Computed values

| formula | system | method | remark | thermochemical threshold energy at 0 K [eV] |
|---|---|---|---|---|
| Rh–H bond scission on electron attachment to gas-phase RhH giving Rh⁻ and neutral H | - | B2GP-PLYP-D3(BJ)//ωB97X-D3(BJ) | not checked against measurements; an atom's spin-orbit lowering may be too small | 1.79 |
| the gas-phase dissociative electron attachment e⁻ + MoO2Cl2 → MoO2Cl⁻ + Cl | - | ωB97M-V//ωB97X-D3(BJ) | not checked against measurements; a ground state's spin is unsure | 1.54 |
| gas-phase ion-pair formation e⁻ + IrCp(NMe3) → IrCp⁻ + NMe3⁺ + e⁻ | - | ωB97M-V//ωB97X-D3(BJ) | not checked against measurements | 8.42 |
| gas-phase DI process e⁻ + SiCl3(NH2) → 2e⁻ + SiCl3⁺ + NH2 | - | B2GP-PLYP-D3(BJ)//ωB97X-D3(BJ) | not checked against measurements | 12.45 |
| gas-phase dissociative electron attachment e⁻ + SiF2(SMe) → SiF2⁻ + SMe | - | ωB97M-V//ωB97X-D3(BJ) | not checked against measurements | 1.25 |
| gas-phase dissociative electron attachment e⁻ + EtSH → CH2SH + CH3⁻ | parent molecule: ethanethiol | ωB97M-V//ωB97X-D3(BJ) | not checked against measurements | 3.50 |
| gas-phase dissociative electron attachment e⁻ + Si(OH)2(OEt) → Si(OH)(OEt) + OH⁻ | - | r2SCAN-D4//ωB97X-D3(BJ) | not checked against measurements | 1.96 |
| the gas-phase ion-pair formation e⁻ + P(NH2)2 → P(NH2)⁺ + NH2⁻ + e⁻ | - | B2GP-PLYP-D3(BJ)//ωB97X-D3(BJ) | not checked against measurements | 10.05 |
| the gas-phase dissociative electron attachment e⁻ + In(allyl) → In⁻ + allyl | - | B2GP-PLYP-D3(BJ)//ωB97X-D3(BJ) | not checked against measurements; a structure keeps a stray imaginary mode; an atom's spin-orbit lowering may be too small | 1.75 |
| the gas-phase ion-pair formation e⁻ + Ru(PhEt)(C4H6) → Ru(C4H6)⁻ + PhEt⁺ + e⁻ | PhEt: ethylbenzene, ligand: butadiene | r2SCAN-D4//ωB97X-D3(BJ) | not checked against measurements | 11.14 |
| gas-phase dissociative ionization e⁻ + Al(vinyl) → Al⁺ + C2H3 + 2 e⁻ | - | B2GP-PLYP-D3(BJ)//ωB97X-D3(BJ) | not checked against measurements | 9.29 |
| electron-impact fragmentation of SOI2 gas into the cation SI2⁺ and the atomic anion O⁻ | - | PBE0-D3(BJ)//ωB97X-D3(BJ) | not checked against measurements | 11.08 |
| gas-phase dissociative electron attachment e⁻ + Rh(Me-amd)(C2H4)2 → Rh(C2H4)2 + Me-amd⁻ | Me-amd: N,N'-dimethylacetamidinato | ωB97M-V//ωB97X-D3(BJ) | not checked against measurements | 1.47 |
| CHClI + F⁻ channel of DEA to gaseous CHFClI | - | CCSD(T)//ωB97X-D3(BJ) | not checked against measurements | 1.16 |
| gas-phase dissociative ionization e⁻ + SiH2(SMe) → SiH2 + SMe⁺ + 2 e⁻ | - | r2SCAN-D4//ωB97X-D3(BJ) | not checked against measurements | 12.09 |
| gas-phase electron-impact dissociative ionization AuO + e⁻ → Au⁺ + O + 2e⁻ | - | r2SCAN-D4//ωB97X-D3(BJ) | not checked against measurements; includes a large, rough spin-orbit shift | 12.25 |
| the gas-phase dissociative ionization e⁻ + SbCl2(NCO) → SbCl2 + NCO⁺ + 2 e⁻ | - | B2GP-PLYP-D3(BJ)//ωB97X-D3(BJ) | not checked against measurements | 15.18 |
| the gas-phase dissociative ionization e⁻ + ZnCl2(C2H4) → ZnCl2⁺ + C2H4 + 2 e⁻ | - | r2SCAN-D4//ωB97X-D3(BJ) | not checked against measurements | 11.61 |
| gas-phase ion-pair formation e⁻ + Ge(OH)(dmamp) → Ge(dmamp)⁺ + OH⁻ + e⁻ | dmamp: 1-dimethylamino-2-methyl-2-propoxo | ωB97M-V//ωB97X-D3(BJ) | not checked against measurements | 7.88 |
| gas-phase dissociative ionization e⁻ + SiMe3(NEtMe) → SiMe3⁺ + NEtMe + 2 e⁻ | - | PBE0-D3(BJ)//ωB97X-D3(BJ) | not checked against measurements | 10.04 |
| electron-impact fragmentation of CHF2CHF2 gas into the cation CHF2CF2⁺ and the atomic anion H⁻ | parent molecule: 1,1,2,2-tetrafluoroethane | ωB97M-V//ωB97X-D3(BJ) | not checked against measurements | 12.40 |
| the gas-phase dissociative electron attachment e⁻ + BOCl → BO + Cl⁻ | - | CCSD(T)//ωB97X-D3(BJ) | not checked against measurements | 1.55 |
| EI fragmentation of gaseous Se(NH2) to Se⁺ (Se(NH2) + e⁻ → Se⁺ + NH2 + 2e⁻) | - | r2SCAN-D4//ωB97X-D3(BJ) | not checked against measurements | 12.52 |
| FeH(CO) + H⁻ channel of DEA to gaseous FeH2(CO) | - | r2SCAN-D4//ωB97X-D3(BJ) | not checked against measurements; a ground state's spin is unsure | 0.92 |
| gas-phase ion-pair formation e⁻ + GeCl3(OtBu) → GeCl3⁻ + OtBu⁺ (rearranged) + e⁻ | - | ωB97M-V//ωB97X-D3(BJ) | not checked against measurements | 5.63 |
| gas-phase dissociative ionization e⁻ + MnMe(CO)4 → MnMe(CO)3 + CO⁺ + 2 e⁻ | - | r2SCAN-D4//ωB97X-D3(BJ) | not checked against measurements; a ground state's spin is unsure | 15.42 |
| O-atom loss on electron ionization of gaseous SOF (products: SF⁺ + O + 2 e⁻) | - | B2GP-PLYP-D3(BJ)//ωB97X-D3(BJ) | not checked against measurements | 15.35 |
| the gas-phase dissociative ionization e⁻ + Ti(O)H2 → Ti(O)H⁺ + H + 2 e⁻ | - | PBE0-D3(BJ)//ωB97X-D3(BJ) | not checked against measurements | 10.24 |
| gas-phase dissociative ionization e⁻ + SnHMe3 → SnHMe2⁺ + CH3 + 2 e⁻ | - | PBE0-D3(BJ)//ωB97X-D3(BJ) | not checked against measurements | 9.54 |
| the gas-phase dissociative electron attachment e⁻ + V(NH2)2 → V(NH2)⁻ + NH2 | - | CCSD(T)//ωB97X-D3(BJ) | not checked against measurements | 3.17 |
| gas-phase ion-pair formation e⁻ + 1,4-C6H4(NH2)2 → C6H6N⁺ (SMILES Nc1cc[c]cc1) + NH2⁻ + e⁻ | parent molecule: 1,4-diaminobenzene | ωB97M-V//ωB97X-D3(BJ) | not checked against measurements | 11.33 |
| the gas-phase ion-pair formation e⁻ + SiFCl2I → SiFClI⁺ + Cl⁻ + e⁻ | - | CCSD(T)//ωB97X-D3(BJ) | not checked against measurements | 8.93 |